DFT results

15R-ZnS in R3m by AMSET without the carriers' screening of phonons (r2SCAN's bands fitted to HSE06's, with spin-orbit coupling) -> share of polar phonons in the pure crystal's scattering of holes at 600 K 96 %, ratio of the best axis's peak power factor with holes at 600 K by AMSET to the worst axis's at that doping 2.4, peak power factor with holes at 600 K by AMSET along the best axis 12.9 μW/(cm K²), conductivity with 10¹⁹ holes per cm³ at 600 K by AMSET 10 S/cm, mobility with 10¹⁹ holes per cm³ at 600 K by AMSET 7 cm²/(V s)
tetragonal barium tungstate by r2SCAN with the gap of HSE06, with independent particles -> highest principal refractive index at 450 nm 1.94
Ca3 Na1 O6 Ru1 in #167 by r²SCAN -> shear modulus 63 GPa, Young's modulus 159 GPa
Ti4Ni3Ga in R-3m by r²SCAN (remark: the magnetic order is undecided) -> net moment 0.0 μB per atom
Ga1 Si3 Sr4 in #25 by r²SCAN -> plasma frequency along a 2.58 eV, plasma frequency along b 2.78 eV, plasma frequency along c 0.35 eV
LaGeBi in Cmcm by r2SCAN+rVV10, from the Fermi surface -> mean plasma frequency 4.71 eV
Gd1 Sb1 Te3 in #160 by r2SCAN+rVV10 (remark: the magnetic order is undecided) -> net moment 0.0 μB per atom
MnTaO4 in P21/c by r²SCAN -> largest atomic moment 3.18 μB, magnetisation 0.00 T, lead of parallel spins over the best other order -30 meV per magnetic atom
Mg14CdZnO16 in P4/mmm by HSE06 -> calculated band gap with spin-orbit coupling 4.55 eV, density 4.18 g/cm³, energy above competing phases 38 meV/atom
YAlC in Cmcm, wavelength: 1550, thickness: 10 by r2SCAN, from the optical spectrum -> plasma energy of the free electrons 2.75 eV
BaZnCl4 in Pbcn by r²SCAN -> density 3.32 g/cm³, energy above competing phases -9 meV/atom, cohesive energy 3.63 eV/atom
Al2 Mn1 in #139 by r²SCAN -> density 4.27 g/cm³, cohesive energy 3.69 eV/atom
B2 Co2 N3 Y3 in #139 by r²SCAN -> volume 12 Å³ per atom
Ag2HgSnTe4 in I-4 by HSE06 -> calculated band gap 0.5 eV
Mg3 Se2 Te1 in #9 by Boltzmann equation in r2SCAN+rVV10 -> share of the lattice thermal conductivity that is tunnelling between modes in r2SCAN with dispersion forces at 300 K 1.19 %, ratio of the best direction's lattice thermal conductivity to the worst's at 300 K by the Boltzmann equation in r2SCAN 1.17, lattice thermal conductivity in its worst direction at 300 K by the Boltzmann equation in r2SCAN 8.75 W/(m K), mean width of the phonons, as a share of their frequency, in r2SCAN with dispersion forces at 300 K 0.7 %, mean lattice thermal conductivity at 300 K by the Boltzmann equation in r2SCAN 9.67 W/(m K)
Cd1 Hg1 S2 in #156 by HSE06 -> calculated band gap 1.2 eV
ThSbSe in P4/nmm by r2SCAN+rVV10 -> volume 27 Å³ per atom
Ga1 In3 Sb4 in #215 by r2SCAN+rVV10 with the gap of HSE06, with independent particles -> film's extinction coefficient k at 365 nm 1.85, film's refractive index n at 365 nm 3.97
Hg4 Mg1 Te5 in #82 by HISS -> calculated band gap by HISS 0.86 eV, calculated excess of the least direct gap over the band gap by HISS 0.00 eV
N1 Sc2 Zn1 in #63, (130) facet by r²SCAN -> surface energy 1.5 J/m²
Ga1 Na1 Te4 Zn2 in #82 by r2SCAN with the gap of HSE06, with independent particles -> highest principal long-wave refractive index 2.67, energy of the single oscillator that stands for its dispersion 4.1 eV
Au1 O3 Y1 in #57 by MPB, on r2SCAN with the gap of HSE06 -> least pitch of two waveguides at 532 nm 640 nm
N1 O2 Sc3 in #71 by r²SCAN -> bulk modulus 197 GPa
gadolinium ditelluride in #71 by r²SCAN -> volume 32 Å³ per atom
Cu2MgSiS4 in Pmn21 by AMSET without the carriers' screening of phonons (r2SCAN's bands fitted to HSE06's, with spin-orbit coupling) -> share of polar phonons in the pure crystal's scattering of electrons at 600 K 91 %, ratio of the best axis's peak power factor with electrons at 600 K by AMSET to the worst axis's at that doping 8.9, peak power factor with electrons at 600 K by AMSET along the best axis 20.5 μW/(cm K²), conductivity with 10¹⁹ electrons per cm³ at 600 K by AMSET 69 S/cm, mobility with 10¹⁹ electrons per cm³ at 600 K by AMSET 43 cm²/(V s)
Ca3 Ir2 Sn2 in #57 by r2SCAN+rVV10 -> energy of formation -0.7 eV per atom
Ca1 Ni3 in #166, (01-12) facet by r2SCAN+rVV10 -> work function 3.6 eV
CuAl2AsSe2 in I-4m2 by r2SCAN+rVV10 -> lattice thermal conductivity in its best direction at 300 K by the Boltzmann equation in r2SCAN 10.69 W/(m K)
Sr4BiNTe in I4mm by r2SCAN+rVV10 -> volume 31 Å³ per atom
Ca4 Gd1 Se5 in #139 by r²SCAN -> bulk modulus 57 GPa
Cd1 Ga5 O8 in #216, (100) facet by r²SCAN (remark: perhaps lowered by a distortion) -> surface energy 0.5 J/m²
Co2 Si3 in #194 by r²SCAN -> density 5.36 g/cm³, energy above competing phases 155 meV/atom, cohesive energy 4.97 eV/atom, states at Fermi level 0.37 per eV per atom